First-principles data

formula & space group & theory & result \\
\hline
Ca2 In1 P1 Sb1 & P21/m & HSE06 & calculated E_gap 0.00 eV \\
C16H30N2O4 & C2 & r2SCAN+rVV10 shifted to the HSE06 gap & refractive index for 589 nm light polarised at an angle of 25° to the a-axis 1.55; refractive index along the b axis at 589 nm 1.57; refractive index at 12° from [001] at a wavelength of 589 nm 1.61 \\
C2 N3 O1 Zr6 & C2/m & r2SCAN & bulk modulus B_0 235 GPa \\
Cu2 Hf4 S1 & C2/m & r2SCAN & bare Drude plasma energy 3.30 eV; minimum Drude plasma frequency over polarization directions 2.59 eV; energy of the lowest plasmon mode 17.89 eV; −ε′/ε″ (633 nm) 0.05; solar absorptance α_s (opaque) 45 %; visible light transmittance of a 10 nm film 31 % \\
C15 HfCo2 & Fd-3m & r2SCAN & nearest-neighbour Co–Co distance 2.44 angstrom; shortest Hf–Co distance 2.86 angstrom \\
Au1 La1 Sb1 & P63/mmc & r2SCAN+rVV10 & ω_p 0.82 eV; Fermi velocity v_F (rms) 4.53 ×10⁵ m/s; product of electrical resistivity ρ and carrier mean free path λ 349 ×10⁻¹⁶ Ω m²; ω_p,min 0.61 eV; ω_p,max 0.90 eV; ρλ product along the best axis 290 ×10⁻¹⁶ Ω m² \\
Cs1 F5 Rb1 Sb1 & Cmcm & r2SCAN & unsigned quadrupole coupling constant (QCC) of Rb 4.84 MHz; highest NQR transition frequency for Rb 2.46 MHz; EFG V_zz (Sb) -31.5 ×10²¹ V/m²; asymmetry parameter of the electric field gradient at Sb 0.06; unsigned quadrupole coupling constant (QCC) of Sb 413 MHz; highest NQR transition frequency for Sb 124 MHz \\
H6 K2 Mn1 O6 & R-3 & r2SCAN+U & shortest O–H distance 0.97 angstrom; shortest Mn–O distance 1.92 angstrom; shortest K–O distance 2.73 angstrom \\